When Zr2NbCN2 [#8] (Cm configuration, 67% heteroatomic pairs) is calculated with MACE-MPA-0 (machine-learned potential), the Voigt–Reuss–Hill shear modulus is 90.05 GPa, the modulus of elasticity (Hill average) is 239.4 GPa, the highest Γ-point phonon frequency of the simulation cell is 602.3 1/cm and the ΔE relative to the Pm configuration is 6.706 meV atom⁻¹. When Ti4CrMoN6 [C2/m] (+2.4% uniaxial strain along [100]) is calculated with CHGNet 0.3.0 (machine-learned potential), the strain energy is 1.848 meV atom⁻¹ and the tension-positive uniaxial stress is 2.600 GPa. We ran PBEsol on La2FeAlO6 [R-3] (+2.4% uniaxial strain along [1-100]) (remark: doubtful: the cells may be in different spin or electronic states, so their differences needn't come from the stated change) and found that its magnetic moment is 0.50 μB per atom. We ran PBEsol on BaS [P63/mmc] (started as NiAs type) and found that its heat of formation is -2.04 eV per atom. Experimentally, BaS (Fm-3m) has a formation enthalpy of -460.2 kJ/mol (298.15 K). When Mn2ZrTiO6 [#146] is calculated with LDA (remark: not the ground state), the conduction-band effective mass is 3.26 m_e. When MgSn5O6 [#99] (+1.6% (001) biaxial strain) is calculated with r2SCAN+D3(BJ), the calculated Eg (direct) is 1.698 eV. When YPaO4 [#141] (+1.5% (001) biaxial strain) is calculated with r2SCAN, the lowest zone-center optical phonon frequency (negative if imaginary) is 131.4 1/cm, the mean clamped-ion dielectric constant is 5.017, the long-wavelength index of refraction (isotropic average) is 2.240 and the birefringence (ne − no) is 0.028. We ran mBJ on Sn3SSeTe [#107] (+2% equibiaxial strain in (100), other strain components zero) and found that its calculated electronic band gap is 0.26 eV.